DFT results

We ran r²SCAN on Sc2Hf2N3 (space group C2/m) and found that its density is 8.77 g/cm³, its energy above competing phases is 61 meV/atom and its states at Fermi level is 0.28 per eV per atom.
We ran HSE06 on Ge1 O8 Zr3 (space group I4̄2m, tetragonal) (temperature: 600) and found that its lattice thermal conductivity in its best direction at 600 K by the Boltzmann equation in HSE06 is 2.39 W/(m K), its mean lattice thermal conductivity with one isotope of each element at 600 K by the Boltzmann equation in HSE06 is 2.23 W/(m K), its share of the heat-carrying phonons' scattering that is by four-phonon collisions at 600 K by the Boltzmann equation in HSE06 is 10.8 %, its free path beyond which half of the heat is carried at 600 K by the Boltzmann equation in HSE06 is 2.3 nm, its lattice thermal conductivity along a at 600 K by the Boltzmann equation in HSE06 is 2.39 W/(m K) and its lattice thermal conductivity along b at 600 K by the Boltzmann equation in HSE06 is 2.39 W/(m K).
We ran r2SCAN with the gap of HSE06, with independent particles on Mn1 O3 Zr1 (space group R3̄, rhombohedral) and found that its film's extinction coefficient k at 248 nm is 0.37 and its film's refractive index n at 248 nm is 2.43.
We ran Boltzmann equation in r2SCAN+rVV10 on chalcopyrite BeSnAs2 (space group I-42d) and found that its ratio of the best direction's lattice thermal conductivity to the worst's at 300 K by the Boltzmann equation in r2SCAN is 1.14, its lattice thermal conductivity in its worst direction at 300 K by the Boltzmann equation in r2SCAN is 23.02 W/(m K), its mean width of the phonons, as a share of their frequency, in r2SCAN with dispersion forces at 300 K is 0.3 % and its mean lattice thermal conductivity at 300 K by the Boltzmann equation in r2SCAN is 25.23 W/(m K).
We ran r2SCAN+D4 on Si1 V1 Zr1 (space group P4/nmm, tetragonal) and found that its spin polarisation of the current, negative for the minority spin is 0.00 %, its root-mean-square Fermi velocity is 4.52 10⁵ m/s, its plasma frequency along a is 4.09 eV, its plasma frequency along b is 4.09 eV, its plasma frequency along c is 2.70 eV and its lowest plasma frequency of any direction is 2.70 eV.
When AuHg (space group P63/mmc) is calculated with r²SCAN, the net magnetic moment is 0.00 μB/atom.
We ran r2SCAN with independent particles and HSE06's gap on Ge1 Se2 (space group Fdd2, orthorhombic) (gap: HSE06, wavelength: 589, thickness: 500) and found that its spread of the onset of absorption between polarisations is 0.03 eV, its absorption coefficient at 589 nm is 0.00 per μm, its limiting solar efficiency of a film 500 nm thick is 11.5 % and its electronic permittivity by independent particles is 6.58.
When S4 Sn3 Sr1 (space group Pm, monoclinic) is calculated with r²SCAN, the shear modulus is 22 GPa and the Young's modulus is 55 GPa.
When Cr5 Ru1 V6 (space group Immm, orthorhombic) is calculated with r²SCAN, the bulk modulus is 150 GPa.
When a (001)-oriented Al2 As1 Ca3 Ge1 surface (space group Imm2, orthorhombic) is calculated with r²SCAN, the surface energy is 0.54 J/m2.
When tetragonal double perovskite Ba₂HoTaO₆ is calculated with G0W0 from r2SCAN, before the exciton (remark: 4f levels left out), the calculated band gap by G0W0, before the exciton is 5.61 eV.
When Ge1 O1 Pr1 (space group R3̄m, rhombohedral) is calculated with the Wannier-Mott model (on r2SCAN's masses and permittivity), the binding energy of the exciton by the Wannier-Mott model is 0.0124 eV and the radius of the exciton by the Wannier-Mott model is 53.9 Å.
We ran DD-r2SCANH with spin-orbit coupling on Pb9(ClO4)2F16 (space group R-3) and found that its calculated band gap is 7.44 eV.
When Bi1 In1 Mg2 N4 (space group Pmn2₁, orthorhombic) is calculated with HSE06, the volume is 14.5 Å³/atom.
When La3 O1 Zr1 (space group Pm3̄m, cubic) is calculated with r2SCAN+rVV10, the net magnetic moment is 0.00 μB/atom.
We ran r²SCAN on a (113)-oriented ordered TaGa₁.₅Al₁.₅ surface (space group P4̄m2, tetragonal) and found that its work function is 4.31 eV.
When Bi2 Te3 (phase not stated) is measured, the band gap is 0.15 eV (approximate value). We ran HSE06+D3 on Bi2 Te3 (space group Pnma, orthorhombic) and found that its calculated band gap is 0.70 eV.
When In1 O4 Ru1 (space group P2₁/c, monoclinic) is calculated with r2SCAN with the gap of HSE06, with independent particles, the film's extinction coefficient k at 365 nm is 1.18 and the film's refractive index n at 365 nm is 2.87.
We ran the Boltzmann equation for a metal (on r2SCAN's electron-phonon coupling, with PBEsol's spin-orbit correction) on ordered Hf₀.₂₅Ti₀.₇₅N (space group Cmmm, orthorhombic) and found that its mean free path of electrons at 300 K in r2SCAN, with any correction for spin-orbit coupling is 3.2 nm, its phonon-limited resistivity at 300 K in r2SCAN, with any correction for spin-orbit coupling is 23.17 μΩ cm, its resistivity at 300 K of a square wire 8 nm wide in r2SCAN, with any correction for spin-orbit coupling is 27.3 μΩ cm, its Drude lifetime of the electrons at 300 K is 4.39 fs, its ratio of the highest to the lowest resistivity by direction in r2SCAN, with any correction for spin-orbit coupling is 1.11 and its phonon-limited resistivity at 300 K along the best direction in r2SCAN, with any correction for spin-orbit coupling is 22.32 μΩ cm.
When Cd2 Hg1 Mg1 Te4 (space group I4̄2m, tetragonal) is calculated with phonons at Γ and the response to a field (r2SCAN+rVV10), the static permittivity, as AMSET was given it is 11.5 and the polar phonon's effective energy is 15 meV.
We ran r²SCAN on Li7 O16 W5 (space group Cm, monoclinic) and found that its density is 7.16 g/cm³, its energy above competing phases is 65 meV/atom, its cohesive energy is 5.72 eV/atom and its states at Fermi level is 0.02 per eV per atom.
When Nb4VO12 (space group P1) is calculated with HSE06, on the structure from r2SCAN+U, the electronic permittivity is 4.96.
We ran r2SCAN+rVV10 on a (311)-oriented double perovskite Sr₂AlNbO₆ surface and found that its surface energy is 1.63 J/m2.
We ran HSE06 on F5 Li1 Zn2 (space group Cmcm, orthorhombic) and found that its calculated band gap is 6.59 eV.
We ran r2SCAN+U on Cl1 S1 Sr1 (space group Immm, orthorhombic) and found that its net magnetic moment is 0.00 μB/atom.
We ran Boltzmann equation in r2SCAN on La1 Mn1 O6 Sb1 (space group P312, trigonal) and found that its share of the lattice thermal conductivity that is tunnelling between modes at 300 K by the Boltzmann equation in r2SCAN is 2.14 % and its mean width of the phonons, as a share of their frequency, in r2SCAN at 300 K is 1.0 %.
When H3 Li1 Ni2 O14 P4 (space group Cc, monoclinic) is calculated with r2SCAN+U (remark: the magnetic order is undecided), the net magnetic moment is 0.17 μB/atom.
Experimentally, C1 Mo2 (phase not stated) has a density of 9.18 g/cm³ (pycnometry). Experimentally, C1 Mo2 (β, hexagonal, P63/mmc) has a cohesive energy of 7.18 eV per atom (atomization energy from thermochemical data at 298 K). We ran r²SCAN on C1 Mo2 (space group P3̄1m, trigonal) and found that its density is 9.07 g/cm³, its energy above competing phases is 19 meV/atom, its cohesive energy is 6.41 eV/atom and its states at Fermi level is 0.64 per eV per atom.
When Ge1 Na1 O4 Y1 (space group Pnma, orthorhombic) is calculated with r²SCAN, the calculated Kane energy of the transition across the least direct gap is 1.60 eV.
We ran r²SCAN on Ho2Cu4GaSi3 (space group P4mm) and found that its phonon-limited resistivity at 300 K along the best direction in r2SCAN, with any correction for spin-orbit coupling is 10.79 μΩ cm and its product of density and phonon-limited resistivity at 300 K is 86.9 μΩ cm g/cm³.
When BaCu2Ga (space group R-3m) is calculated with linear response in r2SCAN, the electron-phonon coupling λ in r2SCAN is 0.53.
We ran r²SCAN on Ga1 La1 O1 S2 (space group Pbcm, orthorhombic) and found that its volume is 18.6 Å³/atom.